First-principles data

Q: What does DFT (PBEsol) give for LiCa2AgCl6 in R3 ((0001) in-plane biaxial strain of +2%)?
A: The ΔE vs. the undeformed cell is 1.933 meV atom⁻¹ and the mean biaxial stress (tension positive) is 0.829 GPa.

Task: estimate the SG4 result for Lu2Sc6SbAs7 in Imm2 (-2% uniaxial strain along [010]).
Answer: ΔE vs. the undeformed cell 5.539 meV atom⁻¹ and axial stress under uniaxial loading (tensile positive) -4.442 GPa

Task: estimate the WC result for Sb3AsS3 in P2_1/m (remark: doubtful: it includes the strain energy of another functional's geometry).
Answer: formation energy per atom -0.15 eV atom⁻¹

Task: estimate the DFT (LDA) result for V4CrMn in P4/mmm.
Answer: calculated energy gap 0.00 eV

Q: What does PET-OMat-S (machine-learned potential) give for Ti8Fe6IrRh in I4/mmm?
A: The average volume per atom is 13.5 Å³/atom.

Q: What does hybrid DFT (HSE06) give for Nb5Cu in P4/mmm (remark: without LO-TO splitting)?
A: The highest phonon wavenumber at q = 0 (without LO–TO splitting) is 232 1/cm.

Task: estimate the DFT (r2SCAN) result for Cu2ZnSiS2Se2 in Fmm2.
Answer: electron effective mass 0.19 mₑ

Q: What does MACE-MPA-0 (machine-learned potential) give for Ba2Ag2Bi2Se3S3 in Pm (remark: without LO-TO splitting)?
A: The highest phonon wavenumber at q = 0 (without LO–TO splitting) is 234 1/cm.

Q: What does DFT (PBEsol) give for SnS in Pm-3m?
A: The average DOS within approximately ±0.2 eV of the Fermi level is 0.523 states/eV per atom and the ⟨v_F⟩ is 6.661 10⁵ m/s.

Q: What does TM give for Rh2Al3 in P-3m1?
A: The average DOS within approximately ±0.2 eV of the Fermi level is 0.576 states/eV per atom.

Q: What does PET-MAD-S 1.6 (machine-learned potential) give for CdMg5 in P-62m?
A: The lowest ω_opt(Γ) (< 0 if imaginary) is 93.05 1/cm.

Task: estimate the r2SCAN+D3(BJ) result for CaSbS3 in R-3.
Answer: calculated energy gap 1.91 eV

Task: estimate the MACE-MPA-0 (machine-learned potential) result for Re3Pb in P4mm.
Answer: max. Γ phonon freq. (computed cell) 146.4 1/cm

Task: estimate the DFT (r2SCAN) result for Ag4Mg5Tl in P4/mmm (+4.5% equibiaxial strain in (001), other strain components zero) (remark: doubtful).
Answer: ΔE vs. the undeformed cell 29.78 meV atom⁻¹

Q: What does hybrid DFT (HSE06) give for RuRhCo2Al4 in I4/mmm ((001) in-plane biaxial strain of +1.5%)?
A: The calculated energy gap is 0.00 eV.

Task: estimate the DFT (r2SCAN) result for Hf5MoRu4 in P4/mmm.
Answer: elastic modulus C33 365.9 GPa, elastic modulus C44 83.79 GPa, Poisson's ratio ν_H in the Hill approximation 0.290, polycrystalline longitudinal sound velocity 4.933 km/s, polycrystalline shear wave velocity 2.682 km/s and elastic Debye temperature θ_D 345.7 K

Task: estimate the hybrid DFT (HSE06) result for Ti3Si5C8 in P3m1 ((11-20) in-plane biaxial strain of +1%).
Answer: calculated direct band gap 1.407 eV, ΔE vs. the undeformed cell 2.977 meV atom⁻¹ and mean biaxial stress (tension positive) 4.364 GPa

Q: What does SevenNet-0 (machine-learned potential) give for Mo4Ru3Co in I4/mmm?
A: The elastic modulus C44 is 37.17 GPa, the Poisson's ratio ν_H in the Hill approximation is 0.450, the polycrystalline longitudinal sound velocity is 5.191 km/s, the polycrystalline shear wave velocity is 1.561 km/s and the elastic Debye temperature θ_D is 217.2 K.

Task: estimate the DFT (r2SCAN) result for Sc6PtAl2 in P-62m.
Answer: calculated energy gap 0.00 eV

Q: What does WC give for Cd3Mg2Te5 in R3m?
A: The formation energy per atom is -0.52 eV atom⁻¹.

Task: estimate the SCAN result for Cs2TaBr6 in Fm-3m.
Answer: average DOS within approximately ±0.2 eV of the Fermi level 1.167 states/eV per atom

Task: estimate the DFT (LDA) result for LuNiGa5 in P4/mmm.
Answer: average DOS within approximately ±0.2 eV of the Fermi level 0.377 states/eV per atom

Q: What does hybrid DFT (HSE06) give for Pb2SiO4 in Pnma (under an applied pressure of 7.5 GPa)?
A: The calculated energy gap is 4.11 eV.

Task: estimate the DFT (r2SCAN) result for Mn2Ga2Si in P-3m1 (nonmagnetic calculation) (remark: doubtful: it includes the strain energy of another functional's geometry).
Answer: energy difference ΔE with respect to the ferromagnetically initialised state 617.0 meV per Mn atom